Ba2NiAg3Si2 (P3m1), at 4 GPa | HSE | average DOS within approximately ±0.2 eV of the Fermi level 0.310 states/eV per atom
Co2Ag (I4/mcm) | GGA-PBEsol | average DOS within approximately ±0.2 eV of the Fermi level 0.953 states/eV per atom | spin polarisation near the Fermi level -66.57 % | largest atomic spin magnetic moment 1.740 μB